Computed values

compound & symmetry & case & functional & remark & result \\
\hline
Co3Ni2Si5 & P4/mmm & - & LDA & - & average DOS within approximately ±0.2 eV of the Fermi level 0.647 states/eV per atom \\
GeO8SiSnZr & P1 & - & PBEsol & - & D_calc 2.987 g/cm^3; average nearest-neighbor distance 1.731 Å; unit cell dimension a 5.596 Å; unit cell dimension b 5.601 Å; c-axis lattice parameter 7.782 Å; average distance from Sn to its 4 nearest neighbors 1.947 Å \\
ordered NbAs0.25P0.75 & Pc & neutral antisite P on the As sublattice (PAs), 32 atoms per supercell, pure elements as reference & HSE06 & doubtful: it includes the strain energy of another functional's geometry & ΔEf -0.62 eV \\
Au3Ba2BiSn4 & P-4m2 & neutral Ba vacancy (VBa), 30 atoms per supercell & PBEsol & - & average DOS within approximately ±0.4 eV of the Fermi level 0.406 states/eV per atom \\
AgF6Fr2 & Fm-3m & Cu on the Ag site (CuAg), 1 out of 4 & PBEsol & doubtful: the run may have ended in a false, metastable or unconverged electronic or spin state & average DOS within approximately ±0.4 eV of the Fermi level 0.330 states/eV per atom; spin polarization P close to the Fermi level 19.36 %; total magnetic moment per cell 1.063 μB; highest spin magnetic moment among all atomic sites 0.764 μB \\
Br2Cl4Rb2Ti & I4/mmm & Se on the Cl site (SeCl), 1 out of 16 & HSE06 & - & substitutional energy 2.56 eV \\
CoGa2Sc4Zn & R-3m & neutral antisite Co on the Zn sublattice (CoZn), 32 atoms per supercell, pure elements as reference & r2SCAN & - & ΔEf 0.19 eV \\
W3GeSi5 & Fmm2 & Nb substituting for W (next to 3 Ge and 7 Si), 8.33% Nb & PBEsol & - & average DOS within approximately ±0.4 eV of the Fermi level 0.188 states/eV per atom \\
ordered In0.25Ga0.75P0.375As0.625 & P1 & neutral antisite In on the Ga sublattice (InGa) (site 3 of 6), 32 atoms per supercell, pure elements as reference & r2SCAN & - & ΔEf 0.35 eV \\
AgCuGe2La & I-4m2 & - & PBEsol & without LO-TO splitting & ω_max(Γ) 244 cm⁻¹ \\
ordered Rb1.5K0.5AgP & Pm & neutral K vacancy (VK), 32 atoms per supercell, pure elements as reference & HSE06 & doubtful: it includes the strain energy of another functional's geometry & ΔEf 1.42 eV \\
Rh7V3 & - & (100) film, film thickness ~13 Å, {110}-oriented with respect to the parent cubic axes & HSE06 & - & work function Φ 4.22 eV \\